Calculated properties

When Sc4GeSe3 [Pm-3m] is calculated with r2SCAN+rVV10, the net magnetic moment is 0.00 μB/atom. We ran r2SCAN on monoclinic SbAsSe₃ [P2₁/c] and found that its net magnetic moment is 0.00 μB/atom. When orthorhombic CuGePS [Pca2₁] is calculated with r2SCAN, the net magnetic moment is 0.00 μB/atom. When orthorhombic Ca₂CdBi₂ [Cmc2₁] is calculated with r2SCAN+rVV10, the net magnetic moment is 0.00 μB/atom. When orthorhombic CePdIn₄ [Cmcm] is calculated with r2SCAN+rVV10 (remark: the magnetic order is undecided), the net magnetic moment is 0.00 μB/atom. We ran r2SCAN on orthorhombic Cs₅GeAs₃ [Pnma] and found that its net magnetic moment is 0.00 μB/atom. When cubic RhInSb [F4̄3m] is calculated with r2SCAN, the net magnetic moment is 0.00 μB/atom. When orthorhombic Sn(SCN)F [Pnma] is calculated with rev-vdW-DF2, the net magnetic moment is 0.00 μB/atom. We ran r2SCAN on N6S5 [C2/c] and found that its net magnetic moment is 0.00 μB/atom. When Hg7In32IrSe24 [P1] is calculated with r2SCAN+rVV10, the net magnetic moment is 0.00 μB/atom. We ran r2SCANh on tetragonal zircon BiVO₄ [I4₁/amd] and found that its net magnetic moment is 0.00 μB/atom. We ran r2SCAN on orthorhombic Sc₃Bi₂S [Immm] and found that its net magnetic moment is 0.00 μB/atom. When tetragonal Mg₄TeSe₂S [P4̄m2] is calculated with r2SCAN, the net magnetic moment is 0.00 μB/atom. We ran r2SCAN on YMg3Ga2 [P-62m] and found that its net magnetic moment is 0.00 μB/atom. We ran HSE06+D3 on Cd3Te2Se [Cc] and found that its net magnetic moment is 0.00 μB/atom. We ran r2SCAN+rVV10 on monoclinic NaY(SO₄)₂ [C2/m] and found that its net magnetic moment is 0.00 μB/atom. When tetragonal Nb₅Te₄ [I4/m] is calculated with r2SCAN, the net magnetic moment is 0.00 μB/atom. When YPtAl [Pnma] is calculated with r2SCAN, the net magnetic moment is 0.00 μB/atom. When Hg2ZnSe3 [Cc] is calculated with r2SCANh, the net magnetic moment is 0.00 μB/atom. When CaCr2O4 [Pnma] is calculated with r2SCAN, the net magnetic moment is 0.00 μB/atom. When triclinic Sr₂₄Hf₆O₃₅S [P1] is calculated with r2SCAN, the net magnetic moment is 0.00 μB/atom. We ran r2SCAN on tetragonal Sc₂Mo [P4/nmm] (remark: the magnetic order is undecided) and found that its net magnetic moment is 0.21 μB/atom. We ran r2SCAN on Nb3W(PO4)6 [R3] and found that its net magnetic moment is 0.09 μB/atom. When triclinic Gd₃CuO₆ [P1̄] is calculated with r2SCAN, the net magnetic moment is 0.00 μB/atom. When SrCd2 [P6/mmm] is calculated with r2SCAN+rVV10, the net magnetic moment is 0.00 μB/atom. When triclinic OsNb₈Mo₃O₃₂ [P1] is calculated with r2SCAN, the net magnetic moment is 0.00 μB/atom. We ran r2SCAN+rVV10 on monoclinic SbAsS₃ [P2₁/c] and found that its net magnetic moment is 0.00 μB/atom. When orthorhombic Ba₆Zn₂Ga [Fmmm] is calculated with r2SCAN+rVV10, the net magnetic moment is 0.00 μB/atom. When tetragonal AlGe₂Bi [I4̄2d] is calculated with r2SCAN+rVV10, the net magnetic moment is 0.00 μB/atom. When tetragonal MnGa₂S₄ [I4̄] is calculated with r2SCAN+rVV10, the net magnetic moment is 0.00 μB/atom. When tetragonal SrAg₂Si₂ [I4/mmm] is calculated with r2SCAN, the net magnetic moment is 0.00 μB/atom. When orthorhombic LiH₂SeI [Pmma] is calculated with optB86b-vdW, the net magnetic moment is 0.00 μB/atom.